First-principles data

compound	space group	method	result
CaLaPtAg	Amm2	r2SCAN	atomic volume 25.8 Å^3/atom
Ca6InN5	P63/mcm	r2SCAN	magnitude of CQ(In) 698 MHz; highest-frequency In NQR line 116 MHz
PuTeBr	Cmcm	r²SCAN+rVV10	electron effective mass m* 6.00 m_e
ordered La3SiTe1.5S0.5	C2/m	r²SCAN+rVV10	optical reflectivity R at 450 nm 30 %; optical reflectivity R at 550 nm 29 %; optical reflectivity R at 633 nm 28 %; optical reflectivity R at 650 nm 28 %
U2PtSb4	P-4m2	r²SCAN+rVV10	atomic volume 25.8 Å^3/atom
C4H8AsOPS2	P-1	r²SCAN+rVV10	Pugh ratio (K/G) 1.78; longitudinal sound velocity vL 3.49 km s⁻¹; transverse sound velocity 1.98 km s⁻¹; average acoustic velocity 2.20 km s⁻¹; Debye temperature TD 292 K; κph,min 0.83 W/mK
B2 TiRu	Pm-3m	r2SCAN	rigidity modulus 118 GPa; elastic modulus (E) 303 GPa; ν 0.28; D_calc 8.58 g/cm³; hydrostatic bulk modulus 231 GPa; universal anisotropy index A^U 0.42
GaAl2VO6	R3	r²SCAN+U	electron DOS effective mass 12 m_e; NC (300 K) 1.1e+21 cm⁻³; separation between the lowest conduction band and the next one of the same spin 1.11 eV; effective hole mass 9.2 m_e; hole DOS mass mdh 11 m_e; effective valence band density of states (300 K) 9.7e+20 cm⁻³
Y2Hf5Ir3	Cmc2_1	r2SCAN	enthalpy of formation -0.72 eV per atom
KCu2(SeO4)2(OH)2	C2/m	r²SCAN shifted to the HSE06 gap	refractive index nb at 589 nm 0.06; refractive index at 589 nm in a direction 6° from the a axis 1.62; refractive index at 589 nm nearly normal to the ab plane 2.16
URu2Al10	Cmcm	r2SCAN	elastic stiffness constant C44 69.6 GPa; elastic stiffness constant C55 68.7 GPa; elastic stiffness constant C66 67.0 GPa
FeCoPd3	P2_1/m	r2SCAN	μ_0M_s 1.05 T; spin polarization at the Fermi level -55 %
Y5Sc5Sn6	Amm2	r2SCAN	elastic stiffness constant C11 135 GPa; elastic stiffness constant C12 24.1 GPa; elastic stiffness constant C13 26.0 GPa; elastic stiffness constant C22 156 GPa; elastic stiffness constant C23 50.2 GPa; elastic stiffness constant C33 158 GPa
Ba3Al2Ge2	Immm	r2SCAN	ρ × λ (worst axis) 452 ×10⁻¹⁶ Ω m²
Mn6O5F7	C2	r²SCAN+U	elastic stiffness constant C11 137 GPa; elastic stiffness constant C12 70.6 GPa; elastic stiffness constant C13 120 GPa; elastic stiffness constant C22 375 GPa; elastic stiffness constant C23 75.6 GPa; elastic stiffness constant C33 152 GPa
Ca2IrZn7	P-4m2	r2SCAN	Drude plasma energy ħΩ_p 5.15 eV; square root of the mean-square Fermi velocity 7.25 ×10⁵ m/s; bulk resistivity × electron mean free path 14.3 ×10⁻¹⁶ Ω m²; minimum plasma frequency 2.37 eV; maximum plasma energy ħω_p 6.09 eV; ρλ along the most favorable axis 10.5 ×10⁻¹⁶ Ω m²